| Compound | System | Theory | Remark | net atomic charge on the attacked Zn (Bader) [e] | Partial charge (Bader) on the leaving O [e] | Bader charge on the F atom of the molecule [e] | Partial charge (Bader) on the transferred H [e] |
|---|---|---|---|---|---|---|---|
| Zn2SiO4 in non-crystalline form | reaction Zn-O + HF → Zn-F + H-O of one molecule with one Zn-O bond, at one 2.04 Å Zn–O bond chosen for a low-energy transition state, attacked Zn bonded to 5 O, leaving O bonded to 1 Si and 2 Zn at 104° and 125° to that bond, in the product | r2SCAN+rVV10 | a learned potential made the glass; other bonds change too; the molecule falls apart with no barrier | 1.39 | -1.48 | -0.78 | 0.68 |